Task: estimate the r2SCAN result for an Ir dopant on a Co site (site 2 of 3) in Mn3Co4Pt in No. 115 (substitution level 1/16) (remark: doubtful: the cells may be in different spin or electronic states, so their differences needn't come from the stated change).
Answer: ΔE_sub -0.4 eV